Calculated properties

## VReSi4 in C2/m, (100) surface, 15.3 Å film
r2SCAN results
remark: doubtful: it includes the strain energy of another functional's geometry
surface energy: 2.55 J/m²

## Ba₂SrCdGe₄Si in Cm, monoclinic
PBEsol results
volume: 25.9 Å³ per atom

## yttrium orthoniobate (YNbO₄) in P2/c, monoclinic, (001) surface, 5.3-Å-thick slab
PBEsol results
electron affinity: 3.10 eV

## CdMg₄ZnO₆ in P1, triclinic
PBEsol results
mean distance from Mg to its 4 nearest neighbours: 1.978 Å

## Nb₃AlCN₃ in Pmm2, orthorhombic
PBE results
formation energy: -0.82 eV per atom

## InP, (110) film, about 8 Å thick, with As for the outermost P
PBEsol results
ionization energy: 4.93 eV

## ordered Hf₀.₅Zr₀.₅N in P6̄m2, hexagonal, (112̄0) surface, 4.8-Å-thick slab
PBE results
work function: 3.70 eV

## ordered Si₀.₅Ge₂.₅N₄ in Cc, monoclinic, C_N (site 6 of 8), 1 out of 16
PBE+D3(BJ) results
remark: doubtful: it includes the strain energy of another functional's geometry
substitution energy: 3.01 eV

## D022 Mn3Ga in I4/mmm, neutral Ga vacancy, 32-atom cell
PBEsol results
mean outward shift of the defect site's first shell of neighbours: -0.071 Å
largest shift of a host atom: 0.084 Å

## Hf4SSe7 in P1, Sb substituting for Se (site 5 of 7), 1 in 14
LDA results
computed gap between filled and empty levels: 0.000 eV

## M'-type yttrium orthotantalate, V_Y[0], calculated in a cell of 24 atoms
PBE results
net spin moment of the cell: 3 μB
largest spin moment on one atom: 0.437 μB

## PtCuGaAs in P3m1, trigonal, (112̄0) surface, 5.7-Å-thick slab
PBEsol results
surface energy: 1.09 J/m²

## Nb₂CN in R3̄m, rhombohedral, (112̄0) surface, 6.3-Å-thick slab
PBE results
remark: doubtful: it includes the strain energy of another functional's geometry
surface energy: 2.63 J/m²

## rock salt cadmium(II) oxide, (110) surface, 5.1-Å-thick slab
LDA results
work function: 4.83 eV

## ordered Ge₀.₅Si₀.₅O₂ in Cmmm, orthorhombic, N_O (next to 2 Ge and 1 Si), -1% equibiaxial strain parallel to (001), a {001} plane of the underlying tetragonal lattice, N doping level 12.5%
revPBE results
computed widest gap near the Fermi level: 2.039 eV
computed gap between filled and empty levels: 0.173 eV

## ordered NiGe₀.₅Si₀.₅ in P2₁, monoclinic, (100) surface, 9.1-Å-thick slab
PBE results
work function: 4.58 eV